We ran r²SCAN on Ti3MnPt12 in Im-3m and found that its crystal density is 17.54 g/cm³, its average distance from each atom to its closest neighbor is 2.753 Å, its lattice parameter along the a axis is 7.835 Å and its ⟨dNN⟩ (Ti site, 12-fold coordination) is 2.763 Å. When Ag₂CdSiS₃Te in Pc is calculated with HSE06, the crystal density is 4.788 g/cm³, the average distance from each atom to its closest neighbor is 2.327 Å, the lattice parameter along the a axis is 6.676 Å, the cell length b is 8.916 Å, the unit-cell edge length c is 8.373 Å and the β angle of the conventional unit cell is 126.2 deg. When SrRh₂SiGe in I4mm is calculated with r²SCAN, the crystal density is 7.073 g/cm³, the average distance from each atom to its closest neighbor is 2.563 Å, the lattice parameter along the a axis is 4.152 Å, the unit-cell edge length c is 10.73 Å and the d_min(Rh–any atom) is 2.366 Å. When intermetallic MnPt₁₄Sn in P4/mmm is calculated with r²SCAN, the crystal density is 19.48 g/cm³, the average distance from each atom to its closest neighbor is 2.774 Å and the ⟨dNN⟩ (Pt site, 12-fold coordination) is 2.798 Å. We ran r²SCAN on TiNiCo2 in P4/mmm (remark: doubtful) and found that its crystal density is 8.052 g/cm³, its average distance from each atom to its closest neighbor is 2.504 Å, its lattice parameter along the a axis is 3.542 Å, its unit-cell edge length c is 3.689 Å and its ⟨dNN⟩ (Ni site, 12-fold coordination) is 2.540 Å. We ran r²SCAN on the titanium aluminum silicide Ti₂AlSi₂ in Immm and found that its crystal density is 3.981 g/cm³, its average distance from each atom to its closest neighbor is 2.472 Å, its lattice parameter along the a axis is 3.814 Å, its cell length b is 5.362 Å, its unit-cell edge length c is 7.296 Å and its ⟨dNN⟩ (Ti site, 15-fold coordination) is 2.954 Å. We ran PBEsol on intermetallic HfCrAu₆ in P4/mmm (remark: not the ground state) and found that its crystal density is 16.99 g/cm³, its average distance from each atom to its closest neighbor is 2.891 Å, its lattice parameter along the a axis is 4.126 Å, its unit-cell edge length c is 8.107 Å and its ⟨dNN⟩ (Au site, 12-fold coordination) is 2.901 Å. We ran PBEsol on NdIrSb in I41md (at 3 GPa) and found that its crystal density is 11.12 g/cm³, its average distance from each atom to its closest neighbor is 2.719 Å, its distance from iridium to the closest atom in its first coordination shell is 2.557 Å, its largest Ir–ligand distance in the first coordination shell is 2.576 Å and its ΔV/V is -2.694 %. When BeZrIrAl in F-43m is calculated with r²SCAN, the crystal density is 8.890 g/cm³, the average distance from each atom to its closest neighbor is 2.686 Å, the lattice parameter along the a axis is 6.203 Å and the ⟨dNN⟩ (Be site, 8-fold coordination) is 2.686 Å. When intermetallic Hf₄Ru₅Ga in P4/mmm is calculated with r²SCAN, the crystal density is 13.21 g/cm³, the average distance from each atom to its closest neighbor is 2.740 Å, the lattice parameter along the a axis is 3.208 Å, the unit-cell edge length c is 15.75 Å and the ⟨dNN⟩ (Ga site, 14-fold coordination) is 2.874 Å. We ran HSE06+D3 on krypton in Im3̄m and found that its crystal density is 2.472 g/cm³, its average distance from each atom to its closest neighbor is 4.182 Å, its lattice parameter along the a axis is 4.829 Å and its ⟨dNN⟩ (Kr site, 8-fold coordination) is 4.182 Å. When Kr (fcc, Fm-3m) is measured, the density is 3 g/cm³ (85 K, X-ray). We ran PBEsol on intermetallic Ca₂CoZn₂ in Immm and found that its crystal density is 4.380 g/cm³, its average distance from each atom to its closest neighbor is 2.670 Å, its lattice parameter along the a axis is 4.053 Å, its cell length b is 5.538 Å, its unit-cell edge length c is 9.117 Å and its ⟨dNN⟩ (Co site, 4-fold coordination) is 2.407 Å. We ran r2SCAN+rVV10 on Si₂H₂Cl₄ in P2₁/c and found that its crystal density is 1.837 g/cm³, its average distance from each atom to its closest neighbor is 1.763 Å, its lattice parameter along the a axis is 6.993 Å, its cell length b is 6.471 Å, its unit-cell edge length c is 8.295 Å and its β angle of the conventional unit cell is 105.6 deg. When aluminum monosulfide in P3̄m1 is calculated with HSE06+D3, the crystal density is 2.208 g/cm³, the average distance from each atom to its closest neighbor is 2.305 Å, the lattice parameter along the a axis is 3.558 Å, the unit-cell edge length c is 8.098 Å and the mean radius of the first coordination shell around the aluminum site is 2.305 Å. We ran HSE06+D3 on WSSe in P3m1 (20% unlike-species pairs, P3m1 ordering) and found that its crystal density is 8.539 g/cm³, its average distance from each atom to its closest neighbor is 2.435 Å, its lattice parameter along the a axis is 3.205 Å and its unit-cell edge length c is 19.34 Å. When the gold tantalum chloride AuTaCl₆ in R3̄ is calculated with r²SCAN, the crystal density is 4.976 g/cm³, the average distance from each atom to its closest neighbor is 2.408 Å, the lattice parameter along the a axis is 6.280 Å, the unit-cell edge length c is 17.31 Å and the mean radius of the first coordination shell around the chlorine site is 2.364 Å.